Relaxed structures from a DFT study of interstitial Be at the Ga core of the 30° Shockley partial in GaAs (F-43m)

They can include metastable forms and reference structures, such as a clean host or a free molecule. Learned potentials proposed many of the starting structures, and made any amorphous part.

The defect in the dipole's cell (As288BeGa288), relaxed in r2SCAN:
577
Lattice="21.4436 -19.6645 0.9696 20.3312 19.6645 -0.8532 0 0 16.0337" pbc="T T T"
As 12.492 9.404 -0.362
Ga 28.724 10.251 -0.286
As 17.191 6.129 -0.194
As 24.146 6.132 -0.163
Ga 19.507 6.943 -0.16
Ga 26.444 6.961 -0.221
As 19.489 9.396 -0.168
As 26.427 9.405 -0.214
Ga 14.826 10.209 -0.237
Ga 21.803 10.216 -0.161
As 14.854 12.673 -0.206
As 21.813 12.668 -0.12
Ga 17.187 13.483 -0.131
Ga 24.126 13.492 -0.146
As 24.16 15.943 -0.067
Ga 15.152 0.392 0.032
As 17.249 15.94 -0.043
Ga 19.582 16.776 -0.013
As 12.892 -0.437 0.061
Ga 26.849 -2.863 0.23
Ga 12.953 -2.89 0.262
As 31.639 -3.589 0.402
Ga 10.732 -6.247 0.471
Ga 31.62 -6.078 0.497
As 10.718 -3.844 0.474
As 8.399 -6.988 0.605
Ga 6.132 -2.868 0.742
Ga 33.996 -2.824 0.859
As 6.214 -0.407 0.934
Ga 3.958 0.421 0.98
As 41.199 -0.425 1.112
Ga 38.923 0.414 1.165
As 4.227 2.876 1.215
As 34.181 -0.375 1.275
Ga 6.596 3.664 1.291
As 6.642 6.132 1.377
Ga 34.501 3.765 1.5
As 34.535 6.198 1.532
Ga 8.987 6.92 1.548
Ga 11.326 10.248 1.616
As 11.415 2.793 1.671
As 32.19 3.024 1.661
As 13.685 6.121 1.712
Ga 29.9 7.02 1.657
As 29.894 9.45 1.693
Ga 13.727 3.657 1.782
Ga 27.636 3.714 1.786
As 27.613 6.158 1.773
Ga 16.008 6.939 1.796
Ga 22.981 6.947 1.841
As 15.999 9.399 1.779
As 22.96 9.396 1.839
Ga 18.323 10.212 1.834
Ga 25.267 10.216 1.802
As 25.268 12.66 1.841
As 9.513 -0.611 1.943
As 30.036 -0.411 1.932
As 18.43 2.856 1.895
As 25.362 2.862 1.889
Ga 20.734 3.675 1.906
As 20.675 6.126 1.852
As 18.341 12.668 1.874
Ga 20.663 13.49 1.894
As 23.213 -0.42 2.038
Ga 11.701 0.358 2.044
Ga 18.57 0.405 2.04
Ga 25.502 0.411 1.987
As 20.712 15.944 1.981
Ga 23.033 16.779 1.963
As 16.286 -0.419 2.071
As 18.724 -16.787 2.216
Ga 21.045 -15.957 2.185
As 21.044 -3.686 2.184
Ga 16.4 -2.869 2.198
Ga 23.351 -2.871 2.186
Ga 32.164 0.669 2.235
As 21.109 -13.502 2.255
Ga 16.511 -12.659 2.309
Ga 23.434 -12.686 2.267
As 16.508 -10.214 2.331
As 23.453 -10.228 2.291
Ga 18.819 -9.401 2.289
Ga 25.779 -9.42 2.336
As 18.793 -6.952 2.269
As 25.768 -6.959 2.306
Ga 14.159 -6.147 2.335
Ga 21.104 -6.138 2.254
As 14.111 -3.7 2.272
As 28.046 -3.682 2.279
Ga 30.36 -2.832 2.321
Ga 28.092 -6.145 2.376
As 30.449 -10.261 2.48
Ga 11.884 -9.433 2.454
As 11.871 -7.003 2.477
As 32.792 -6.931 2.538
Ga 9.555 -2.96 2.461
Ga 7.239 -6.179 2.627
As 7.254 -3.748 2.698
Ga 35.136 -6.157 2.757
As 35.191 -3.695 2.843
Ga 37.552 -2.896 2.941
Ga 7.535 0.384 2.932
As 2.822 -0.421 2.974
Ga 0.546 0.418 3.035
As 37.79 -0.441 3.155
Ga 35.517 0.356 3.249
As 7.789 2.83 3.3
As 35.607 2.845 3.458
Ga 33.386 7.004 3.549
Ga 10.165 3.583 3.6
Ga 31.033 3.881 3.64
As 10.162 6.074 3.584
As 12.495 9.404 3.644
As 31.05 6.284 3.669
Ga 12.489 6.924 3.69
Ga 28.733 10.248 3.715
As 14.93 2.846 3.827
As 28.805 2.897 3.782
As 17.188 6.126 3.816
As 24.151 6.134 3.845
Ga 19.504 6.942 3.849
Ga 26.449 6.964 3.785
As 19.488 9.396 3.84
As 26.432 9.408 3.796
Ga 14.825 10.215 3.772
Ga 21.803 10.217 3.848
As 14.849 12.681 3.805
Ga 28.874 0.435 3.906
As 21.911 2.856 3.922
Ga 17.243 3.67 3.879
Ga 24.204 3.686 3.889
As 21.817 12.669 3.887
Ga 17.183 13.485 3.882
Ga 24.131 13.494 3.863
As 24.174 15.947 3.94
As 19.754 -0.417 4.048
As 26.621 -0.42 4.039
Ga 22.041 0.405 4.026
As 17.239 15.942 3.977
Ga 19.572 16.776 4.001
As 12.805 -0.441 4.107
Ga 15.092 0.396 4.054
As 22.186 -16.784 4.179
Ga 17.584 -15.958 4.24
Ga 24.524 -15.959 4.193
As 17.572 -3.689 4.204
As 24.534 -3.691 4.217
Ga 19.87 -2.868 4.174
Ga 26.848 -2.868 4.243
As 17.642 -13.504 4.298
As 24.589 -13.501 4.273
Ga 19.96 -12.682 4.267
Ga 26.927 -12.697 4.34
As 19.97 -10.227 4.291
Ga 15.354 -9.401 4.345
Ga 22.289 -9.412 4.291
As 15.328 -6.958 4.33
As 22.27 -6.956 4.268
Ga 17.63 -6.138 4.272
Ga 24.59 -6.148 4.294
Ga 12.943 -2.888 4.274
As 13.052 -10.232 4.436
As 26.954 -10.229 4.354
As 29.298 -6.936 4.408
As 31.659 -3.57 4.407
Ga 29.288 -9.419 4.46
Ga 10.7 -6.164 4.481
Ga 31.626 -6.076 4.507
As 10.664 -3.722 4.488
As 8.394 -6.982 4.61
Ga 6.161 -2.892 4.745
Ga 32.324 0.619 4.71
Ga 34.05 -2.863 4.858
As 6.311 -0.431 4.899
Ga 4.03 0.413 4.968
As 41.157 -0.424 5.139
Ga 38.874 0.413 5.209
As 4.242 2.872 5.217
As 34.398 -0.444 5.292
Ga 6.604 3.668 5.291
As 6.646 6.135 5.38
Ga 34.582 3.741 5.511
As 34.521 6.178 5.539
As 32.181 3.004 5.634
Ga 8.99 6.916 5.556
Ga 11.327 10.243 5.622
As 11.393 2.795 5.678
As 13.679 6.114 5.722
Ga 29.882 7.044 5.678
As 29.89 9.467 5.713
Ga 13.718 3.646 5.795
Ga 27.647 3.709 5.773
As 27.611 6.154 5.79
Ga 16.004 6.935 5.804
Ga 22.982 6.947 5.849
As 15.998 9.395 5.785
As 22.959 9.395 5.848
Ga 18.322 10.209 5.842
Ga 25.267 10.212 5.813
As 30.215 -0.349 5.908
As 18.434 2.857 5.903
As 25.369 2.865 5.907
Ga 20.737 3.675 5.915
As 20.676 6.126 5.86
As 18.344 12.664 5.88
As 25.265 12.657 5.854
Ga 20.665 13.489 5.9
Ga 18.585 0.406 6.033
Ga 25.453 0.416 6.007
As 20.719 15.943 5.983
Ga 23.039 16.782 5.965
As 16.303 -0.42 6.054
As 23.181 -0.425 6.057
Ga 11.588 0.361 6.084
As 18.719 -16.788 6.225
Ga 21.044 -15.956 6.194
As 21.037 -3.69 6.195
Ga 16.403 -2.871 6.198
Ga 23.344 -2.877 6.196
As 21.108 -13.5 6.264
Ga 16.509 -12.671 6.316
Ga 23.435 -12.68 6.276
As 16.502 -10.223 6.341
As 23.457 -10.221 6.299
Ga 18.815 -9.408 6.298
Ga 25.786 -9.412 6.346
As 18.788 -6.956 6.279
As 25.781 -6.945 6.315
Ga 14.163 -6.148 6.337
Ga 21.099 -6.143 6.264
As 14.115 -3.702 6.274
As 28.078 -3.648 6.293
Ga 11.886 -9.43 6.446
As 11.872 -7.002 6.45
Ga 28.112 -6.13 6.386
Ga 30.437 -2.892 6.387
As 30.451 -10.265 6.489
As 32.792 -6.939 6.547
Ga 7.237 -6.187 6.641
Ga 9.539 -2.969 6.556
Be 30.587 1.727 6.577
As 7.24 -3.756 6.726
Ga 35.133 -6.159 6.777
As 35.18 -3.695 6.884
Ga 37.535 -2.885 6.962
As 9.573 -0.603 7.017
As 2.849 -0.418 6.953
Ga 0.573 0.418 7.018
Ga 7.396 0.396 6.964
As 37.707 -0.423 7.207
As 7.764 2.832 7.309
Ga 35.426 0.438 7.356
As 35.613 2.891 7.513
Ga 10.155 3.573 7.617
As 10.157 6.066 7.596
Ga 33.407 7.015 7.573
As 31.063 6.293 7.675
Ga 12.484 6.921 7.699
As 12.493 9.401 7.653
Ga 28.722 10.251 7.733
As 14.938 2.843 7.835
As 28.86 2.845 7.776
Ga 31.124 3.903 7.789
As 17.19 6.129 7.824
Ga 26.444 6.954 7.802
As 19.488 9.397 7.85
As 26.429 9.398 7.807
Ga 14.826 10.207 7.779
As 14.856 12.671 7.812
As 21.912 2.854 7.933
Ga 17.244 3.674 7.885
Ga 24.204 3.687 7.905
As 24.145 6.133 7.857
Ga 19.505 6.943 7.858
Ga 21.802 10.216 7.857
As 21.812 12.669 7.897
Ga 17.189 13.483 7.886
Ga 24.125 13.493 7.872
As 26.607 -0.442 8.02
Ga 28.886 0.321 8.008
Ga 15.153 0.392 8.049
Ga 22.023 0.403 8.049
As 17.251 15.939 7.976
As 24.159 15.944 7.951
Ga 19.584 16.775 8.004
As 12.892 -0.437 8.078
As 19.735 -0.417 8.064
As 22.192 -16.785 8.182
Ga 24.53 -15.961 8.196
As 17.565 -3.686 8.214
As 24.528 -3.696 8.223
Ga 19.864 -2.868 8.185
Ga 17.601 -15.95 8.251
As 17.642 -13.497 8.311
As 24.591 -13.503 8.277
Ga 19.96 -12.68 8.276
Ga 26.929 -12.703 8.347
As 19.972 -10.226 8.299
Ga 22.29 -9.413 8.299
As 15.321 -6.955 8.34
As 22.27 -6.958 8.276
Ga 24.589 -6.153 8.303
Ga 17.625 -6.136 8.282
Ga 12.953 -2.89 8.279
Ga 26.846 -2.895 8.265
As 13.044 -10.216 8.443
As 26.952 -10.234 8.363
Ga 15.352 -9.399 8.355
As 29.294 -6.943 8.421
Ga 29.285 -9.424 8.466
Ga 10.732 -6.248 8.487
Ga 31.626 -6.104 8.52
As 10.717 -3.844 8.49
As 31.665 -3.608 8.461
As 8.398 -6.988 8.621
Ga 6.132 -2.869 8.759
Ga 34.027 -2.815 8.889
As 6.214 -0.409 8.951
Ga 3.958 0.42 8.997
As 41.201 -0.426 9.129
Ga 38.926 0.412 9.188
As 4.227 2.875 9.232
As 34.169 -0.37 9.306
Ga 6.596 3.663 9.307
As 6.641 6.131 9.394
Ga 34.515 3.768 9.546
As 34.536 6.201 9.562
Ga 8.986 6.917 9.565
Ga 11.328 10.239 9.633
As 11.413 2.793 9.688
As 32.212 3.002 9.721
As 13.684 6.121 9.729
Ga 29.896 7.039 9.719
As 29.891 9.463 9.717
Ga 13.725 3.656 9.799
As 27.628 6.131 9.786
Ga 16.007 6.939 9.813
As 15.998 9.398 9.797
Ga 25.268 10.214 9.821
As 18.43 2.856 9.911
As 25.388 2.852 9.902
Ga 20.734 3.675 9.924
Ga 27.675 3.684 9.915
As 20.675 6.126 9.869
Ga 22.981 6.947 9.863
As 22.96 9.395 9.857
Ga 18.322 10.212 9.851
As 18.341 12.669 9.892
As 25.268 12.659 9.858
Ga 20.662 13.49 9.912
As 9.513 -0.611 9.962
As 30.058 -0.435 9.997
Ga 25.489 0.401 10.044
As 20.712 15.944 9.999
Ga 23.033 16.78 9.98
As 16.287 -0.418 10.088
As 23.202 -0.424 10.06
Ga 11.702 0.358 10.06
Ga 18.572 0.406 10.059
As 18.73 -16.789 10.233
Ga 21.049 -15.957 10.2
As 21.04 -3.687 10.201
Ga 16.401 -2.868 10.214
Ga 23.347 -2.877 10.209
As 21.109 -13.502 10.271
Ga 16.515 -12.658 10.332
Ga 23.434 -12.687 10.284
As 16.509 -10.213 10.35
As 23.451 -10.23 10.308
Ga 18.82 -9.402 10.307
As 18.792 -6.952 10.285
As 25.765 -6.964 10.325
Ga 21.102 -6.14 10.272
As 14.111 -3.699 10.289
As 28.044 -3.692 10.311
Ga 25.777 -9.424 10.354
Ga 28.09 -6.155 10.4
Ga 14.16 -6.146 10.352
Ga 30.365 -2.86 10.371
Ga 32.182 0.647 10.395
As 30.449 -10.265 10.497
Ga 11.887 -9.429 10.476
As 11.871 -7.001 10.493
Ga 9.555 -2.962 10.478
As 32.797 -6.944 10.56
Ga 7.239 -6.181 10.646
As 7.254 -3.749 10.715
Ga 35.139 -6.16 10.775
As 35.198 -3.699 10.871
Ga 7.535 0.383 10.949
Ga 37.555 -2.894 10.961
As 2.822 -0.42 10.991
Ga 0.547 0.418 11.053
As 37.787 -0.439 11.174
Ga 35.515 0.366 11.274
As 7.788 2.83 11.317
As 35.626 2.854 11.491
Ga 10.165 3.583 11.617
As 10.162 6.073 11.601
Ga 33.387 7.013 11.585
Ga 31.088 3.87 11.73
As 31.056 6.277 11.702
Ga 12.489 6.923 11.708
As 12.495 9.402 11.664
Ga 28.733 10.249 11.745
As 14.929 2.847 11.844
As 17.187 6.126 11.833
Ga 26.456 6.951 11.809
As 26.435 9.399 11.808
Ga 14.825 10.215 11.79
As 14.849 12.68 11.824
As 21.917 2.854 11.933
As 28.861 2.851 11.864
Ga 17.242 3.67 11.895
Ga 24.214 3.68 11.912
As 24.154 6.129 11.86
Ga 19.503 6.942 11.866
As 19.488 9.396 11.857
Ga 21.802 10.217 11.865
As 21.816 12.67 11.904
Ga 17.182 13.486 11.9
Ga 24.131 13.495 11.879
Ga 28.899 0.37 12.008
As 17.239 15.942 11.997
As 24.174 15.947 11.957
Ga 19.571 16.776 12.019
As 12.805 -0.441 12.123
As 19.754 -0.417 12.067
As 26.621 -0.429 12.07
Ga 15.092 0.396 12.071
Ga 22.041 0.403 12.053
As 22.185 -16.784 12.196
Ga 24.523 -15.96 12.21
As 17.572 -3.688 12.221
As 24.525 -3.697 12.236
Ga 19.869 -2.868 12.193
Ga 17.591 -15.957 12.256
As 17.647 -13.502 12.318
As 24.588 -13.502 12.29
Ga 19.961 -12.682 12.284
As 19.971 -10.227 12.308
Ga 22.288 -9.414 12.308
As 15.328 -6.955 12.347
As 22.267 -6.959 12.285
Ga 24.585 -6.153 12.313
Ga 17.631 -6.136 12.289
Ga 12.943 -2.888 12.292
Ga 26.836 -2.877 12.276
Ga 26.926 -12.699 12.356
As 26.952 -10.232 12.372
Ga 15.355 -9.397 12.364
As 29.297 -6.943 12.428
As 31.66 -3.596 12.433
As 13.053 -10.225 12.456
Ga 29.286 -9.422 12.477
Ga 10.7 -6.164 12.5
Ga 31.626 -6.085 12.524
As 10.664 -3.723 12.505
As 8.394 -6.982 12.631
Ga 6.161 -2.892 12.762
Ga 34.042 -2.85 12.875
As 6.311 -0.431 12.916
Ga 32.25 0.655 12.887
Ga 4.03 0.413 12.985
As 41.158 -0.424 13.156
Ga 38.876 0.414 13.226
As 4.24 2.873 13.235
As 34.367 -0.431 13.292
Ga 6.602 3.668 13.309
As 6.645 6.134 13.398
Ga 34.52 3.765 13.507
As 34.543 6.199 13.56
Ga 8.989 6.917 13.573
Ga 11.326 10.245 13.641
As 11.393 2.796 13.696
As 32.237 2.979 13.662
As 13.679 6.115 13.741
Ga 29.897 7.029 13.727
As 29.892 9.456 13.734
Ga 13.718 3.647 13.813
Ga 27.652 3.7 13.831
As 27.616 6.149 13.806
Ga 16.004 6.935 13.821
As 15.997 9.395 13.803
Ga 25.268 10.21 13.825
As 18.434 2.857 13.917
As 25.368 2.859 13.922
Ga 20.738 3.674 13.927
As 20.677 6.126 13.875
Ga 22.983 6.945 13.866
As 22.96 9.393 13.863
Ga 18.322 10.209 13.859
As 18.344 12.664 13.897
As 25.266 12.655 13.867
Ga 20.665 13.489 13.918
As 30.24 -0.358 13.963
As 20.718 15.943 14.001
Ga 23.039 16.782 13.983
As 16.302 -0.42 14.071
As 23.188 -0.424 14.079
Ga 11.589 0.362 14.1
Ga 18.584 0.406 14.052
Ga 25.468 0.407 14.054
As 18.721 -16.787 14.245
Ga 21.042 -15.957 14.212
As 21.037 -3.688 14.212
Ga 16.403 -2.871 14.216
Ga 23.342 -2.875 14.217
As 21.108 -13.501 14.282
Ga 16.515 -12.656 14.335
Ga 23.432 -12.683 14.294
As 23.454 -10.225 14.316
Ga 18.819 -9.4 14.316
As 18.791 -6.951 14.297
As 25.775 -6.953 14.332
Ga 21.1 -6.14 14.282
As 14.115 -3.702 14.291
As 28.071 -3.665 14.307
Ga 30.393 -2.796 14.344
As 16.51 -10.212 14.359
Ga 25.781 -9.416 14.363
Ga 14.163 -6.148 14.355
Ga 28.101 -6.132 14.402
As 30.45 -10.266 14.507
Ga 11.883 -9.43 14.468
As 11.872 -7.001 14.468
As 32.789 -6.938 14.567
Ga 9.539 -2.969 14.573
Ga 7.237 -6.185 14.66
As 7.24 -3.755 14.744
Ga 35.13 -6.155 14.793
As 35.175 -3.693 14.897
Ga 37.529 -2.882 14.978
As 9.572 -0.603 15.03
As 2.848 -0.418 14.97
Ga 0.573 0.418 15.035
Ga 7.396 0.397 14.98
As 37.703 -0.42 15.22
Ga 35.42 0.449 15.34
As 7.764 2.833 15.326
As 35.605 2.904 15.501
Ga 10.155 3.574 15.635
As 10.157 6.067 15.613
Ga 33.38 7.002 15.579
Ga 31.07 3.756 15.676
As 31.072 6.197 15.689
Ga 12.484 6.923 15.717
As 28.808 2.892 15.832
Ga 28.975 0.449 15.907
As 14.939 2.843 15.851
As 21.904 2.854 15.946
Ga 17.246 3.674 15.901
Ga 24.197 3.683 15.915
As 26.689 -0.412 16.038
As 19.734 -0.417 16.082
Ga 22.023 0.402 16.065
As 22.19 -16.784 16.202
Ga 24.528 -15.961 16.215
As 17.564 -3.687 16.232
As 24.536 -3.687 16.238
Ga 19.863 -2.868 16.203
Ga 17.589 -15.951 16.267
As 17.645 -13.497 16.326
As 24.59 -13.502 16.295
Ga 19.96 -12.679 16.293
As 19.974 -10.224 16.316
Ga 22.291 -9.41 16.316
As 22.273 -6.955 16.293
Ga 17.624 -6.136 16.299
Ga 24.591 -6.145 16.318
Ga 26.929 -12.702 16.364
As 26.952 -10.234 16.38
Ga 15.347 -9.403 16.371
As 15.32 -6.957 16.358
As 29.293 -6.94 16.434
As 13.04 -10.225 16.461
Ga 29.285 -9.419 16.483
